First-principles data

Formula	Space group	System	Theory	Result
ZrTa2Fe3	P4/mmm	ferromagnetic order	r²SCAN+SOC	net magnetic moment μ 0.37 μB/atom
B4N2PSb	Cm	-	GFN1-xTB (tight binding)	volume per atom 10.8 Å^3/atom